Task: estimate the r²SCAN+rVV10 shifted to the HSE06 gap result for CsCuBr2Cl (I4/mmm).
Answer: α_direct at λ = 589 nm 25 per μm

Q: What does DFT (r2SCAN) give for monoclinic Cu2ZnSiTeS3 (Cm)?
A: The r.m.s. amplitude of vibration of silicon parallel to the a axis at 298 K is 0.083 Å, the r.m.s. amplitude of vibration of silicon parallel to the b axis at 298 K is 0.086 Å, the root-mean-square displacement of silicon along the c axis at 298 K is 0.084 Å, the r.m.s. amplitude of vibration of tellurium parallel to the a axis at 298 K is 0.087 Å, the r.m.s. amplitude of vibration of tellurium parallel to the b axis at 298 K is 0.096 Å and the root-mean-square displacement of tellurium along the c axis at 298 K is 0.092 Å.

Q: What does r²SCAN with HSE06 band edges give for vanadium substituting for Al in orthorhombic NaAlSiO4 (Pca21) (lattice site 4a (0.22 0.55 -0.0), growth environment most favourable for its incorporation)?
A: The ΔE_f(q = +2) with the Fermi energy at the VBM is -4.30 eV, the ΔE_f(q = +1) with the Fermi energy at the VBM is -2.56 eV, the ΔE_f(q = 0) with the Fermi energy at the VBM is 0.74 eV and the ΔE_f(q = -1) with the Fermi energy at the VBM is 6.97 eV.

Q: What does DFT (r2SCAN) give for amorphous Fe57B23Nb11Mo9 (remark: a learned potential made the glass; the density missed its lab check)?
A: The mean coordination by solid-angle shells is 11.927 and the mean bond length by solid-angle shells is 2.533 Å.

Q: What does DFT (r2SCAN) give for tetragonal Sr2CaPt2 (P4/mbm)?
A: The EFG V_zz (Pt) is -17.9 ×10²¹ V/m² and the asymmetry parameter η of the Pt EFG tensor is 0.05.

Task: estimate the DFT (r2SCAN) result for hexagonal Y3RhAu2Zn3 (P-62m).
Answer: unsigned quadrupole coupling constant (QCC) of Au 145 MHz and highest NQR transition frequency for Au 72.3 MHz

Q: What does DFT (r2SCAN) give for hexagonal Sc2(HPO3)3 (P63/m) (300 K)?
A: The median MFP of heat-carrying phonons is 24 nm and the thermal-conductivity-weighted median phonon lifetime is 7.6 ps.

Q: What does HSE06+SOC give for p-type carriers in monoclinic Rb3TlO3 (P21/c) (remark: The holes are so heavy that they may hop rather than move in bands, which the calculation assumes)?
A: The maximum S²σ/τ at 900 K is 2.4 ×10¹⁰ W/(m K² s).

Q: What does DFT (r2SCAN) give for the Mössbauer hyperfine parameters of 193Ir in tetragonal Ti2NiIrCu2Ga2 (P-4m2)?
A: The quadrupole splitting ΔE_Q of Ir is 0.08 mm/s, the EFG V_zz (Ir) is 0.49 ×10²¹ V/m² and the asymmetry parameter η of the Ir EFG tensor is 0.00.

Task: estimate the HSE06+SOC result for cubic TiCoBi (F-43m).
Answer: S (undoped, 600 K) 77 μV K⁻¹ and S (undoped, 900 K) 30 μV K⁻¹

Q: What does DFT (r2SCAN) give for orthorhombic YMn3Ni2 (Amm2)?
A: The avg. Bader charge (Y) is 1.68 e, the avg. Bader charge (Mn) is 0.05 e and the avg. Bader charge (Ni) is -0.91 e.

Q: What does r²SCAN+SOC give for orthorhombic MnCu2Zn (Pmn21)?
A: The Mn orbital moment for magnetization along the c axis is 0.009 Bohr magnetons and the orbital moment μ_L of Mn for spins parallel to the a axis is 0.008 Bohr magnetons.

Q: What does r²SCAN+rVV10 with HSE06 band edges give for the Ru (0001)/LaScO3 (010) interface?
A: The φ_Bn is 3.00 eV.

Q: What does r²SCAN+rVV10 with HSE06 band edges give for Nb on Ti's site in ilmenite-type TiSnO3 (R-3) (in the growth that favours it most)?
A: The ΔE_f(q = +1) with the Fermi energy at the VBM is -0.36 eV, the ΔE_f(q = 0) with the Fermi energy at the VBM is 0.84 eV and the ΔE_f(q = -1) with the Fermi energy at the VBM is 2.29 eV.

Task: estimate the r²SCAN+U result for orthorhombic MnAmO3 (Pnma).
Answer: density of states at the Fermi level with spin-orbit coupling 0.19 per eV per atom

Task: estimate the DFT (r2SCAN) result for the Mössbauer hyperfine parameters of 197Au in monoclinic Ag6AuIn2 (C2/m).
Answer: quadrupole splitting ΔE_Q of Au -0.85 mm/s, EFG V_zz (Au) -7.99 ×10²¹ V/m² and asymmetry parameter η of the Au EFG tensor 0.19

Q: What does DFT (r2SCAN) give for orthorhombic La2MnSnSe5 (Cmc21)?
A: The magnon velocity (minimum) is 0.23 km/s.

Task: estimate the r²SCAN+U result for K2CuNiF6 (P4/mbm).
Answer: atomic volume 13 Å^3/atom

Q: What does r²SCAN+SOC give for Bi2FeGaO6 (Cm)?
A: The anisotropy constant K is 0.039 MJ/m³ and the magneto-crystalline anisotropy energy E_MCA is 0.032 meV per magnetic atom.

Task: estimate the r²SCAN with HSE06 band edges result for the point defect N_O in rhombohedral Sr2O(CN2) (R-3m) (under the most favorable growth conditions for the defect).
Answer: energy of defect formation with the Fermi level at the gap centre 0.62 eV

Task: estimate the HSE06+SOC result for p-type carriers in tetragonal AgCuHgSiS4 (I-4).
Answer: thermopower at 900 K for a doping level of 1e+18 cm⁻³ 810 μV K⁻¹, thermopower at 900 K for a doping level of 1e+19 cm⁻³ 613 μV K⁻¹, thermopower at 900 K for a doping level of 1e+20 cm⁻³ 415 μV K⁻¹ and thermopower at 900 K for a doping level of 1e+21 cm⁻³ 221 μV K⁻¹

Q: What does r²SCAN+SOC give for tetragonal YTa2Fe2 (I4/mmm)?
A: The anisotropy constant K is -0.60 MJ/m³ and the magneto-crystalline anisotropy energy E_MCA is -0.17 meV per magnetic atom.

Task: estimate the DFT (r2SCAN) result for the 193Ir Mössbauer spectrum of La2IrPtIn4 (Amm2).
Answer: quadrupole splitting ΔE_Q of Ir 3.42 mm/s, EFG V_zz (Ir) 20.8 ×10²¹ V/m² and asymmetry parameter η of the Ir EFG tensor 0.64

Task: estimate the DFT (r2SCAN) result for CuAu-ordered GaAs0.5P0.5.
Answer: hole effective mass including the polaron correction 0.40 m0

Task: estimate the r²SCAN+rVV10 result for the Al (111)/KBr (001) interface.
Answer: interfacial separation 3.42 Å

Q: What does DFT (r2SCAN) give for cubic K4NaMg3F12 (Im-3m)?
A: The D_sw is 434 meV Å² and the exchange stiffness coefficient is 0.65 pJ/m.

Q: What does r²SCAN+rVV10 give for HgCd2Te3 (Cc)?
A: The r.m.s. amplitude of vibration of mercury parallel to the a axis at 298 K is 0.193 Å, the r.m.s. amplitude of vibration of mercury parallel to the b axis at 298 K is 0.195 Å, the root-mean-square displacement of mercury along the c axis at 298 K is 0.194 Å, the r.m.s. amplitude of vibration of cadmium parallel to the a axis at 298 K is 0.164 Å, the r.m.s. amplitude of vibration of cadmium parallel to the b axis at 298 K is 0.162 Å and the root-mean-square displacement of cadmium along the c axis at 298 K is 0.164 Å.

Q: What does DFT (r2SCAN) give for the Mössbauer hyperfine parameters of 193Ir in orthorhombic Y3Ir2Cu2Si4 (Immm)?
A: The quadrupole splitting ΔE_Q of Ir is 0.91 mm/s, the EFG V_zz (Ir) is 5.89 ×10²¹ V/m² and the asymmetry parameter η of the Ir EFG tensor is 0.08.

Task: estimate the hybrid DFT (HSE06) result for the point defect F_Se in 3R-MoSeS.
Answer: (+1/0) donor level above the valence band 0.56 eV, (+1/0) donor level below the conduction band 0.82 eV, (0/−1) acceptor level above the valence band 1.23 eV and (0/−1) acceptor level below the conduction band 0.14 eV

Q: What does r²SCAN+rVV10 give for the 197Au Mössbauer spectrum of AuSnS2 (R-3m)?
A: The quadrupole splitting ΔE_Q of Au is -5.02 mm/s, the EFG V_zz (Au) is -47.3 ×10²¹ V/m² and the asymmetry parameter η of the Au EFG tensor is 0.00.

Q: What does HSE06+SOC give for the junction between In0.25Al0.4375Ga0.3125N and InxGa1−xN (x = 0.25), pseudomorphic on ZnO(0001) (remark: this method failed a lab check: barrier for holes)?
A: The valence band offset (first layer relative to the second layer) is -0.349 eV.

Q: What does DFT (r2SCAN) give for tetragonal Sc2Ir3PtSi4 (P-4m2)?
A: The EFG V_zz (Pt) is 9.99 ×10²¹ V/m² and the asymmetry parameter η of the Pt EFG tensor is 0.00.